Simulation summary

Q: What does PW91 give for a (100) slab of ordered PtGe<sub>0.5</sub>Si<sub>0.5</sub> (Pmn2<sub>1</sub>, orthorhombic) (film 5.4 angstroms in thickness) (remark: doubtful)?
A: The electronic DOS in a window of about ±0.2 eV centered on the Fermi energy is 0.452 states/eV per atom.

Q: What does PBEsol give for VMo2GeSi5 (Cm)?
A: The V/N is 13.3 Å³ per atom.

Task: estimate the PBEsol result for a two-dimensional (2D) nanosheet of S<sub>2</sub>Ta<sub>3</sub>Te<sub>4</sub>.
Answer: E<sub>f</sub> -0.54 eV atom⁻¹

Q: What does GLLB-SC give for Cd<sub>2</sub>MgSSe<sub>2</sub> (P2<sub>1</sub>, monoclinic)?
A: The hole effective mass m<sub>h</sub>* harmonically averaged over directions is 0.497 m_0.

Task: estimate the PBEsol result for a (100) slab of monoclinic NaNiO<sub>2</sub> (film 5.0 angstroms in thickness).
Answer: conduction band minimum below the vacuum level 6.20 eV

Task: estimate the PBE result for a N<sub>C</sub> center (next to 3 Ta and 3 Ti) in C<sub>3</sub>Ta<sub>2</sub>Ti (P-3m1, trigonal) (on 1 of 12 sublattice sites).
Answer: electronic DOS in a window of about ±0.4 eV centered on the Fermi energy 0.337 states/eV per atom

Q: What does r2SCAN+D3(BJ) give for a (10-10) slab of MgZn2-type Al<sub>2</sub>Hf (film 13.6 angstroms in thickness)?
A: The surface energy σ is 2.12 J m-2.

Q: What does HSE06@PBE give for H<sub>3</sub>Mg<sub>3</sub>N (Pm-3m, cubic)?
A: The theoretical largest gap near E<sub>F</sub> is 4.398 eV and the theoretical energy gap between occupied and unoccupied states is 4.398 eV.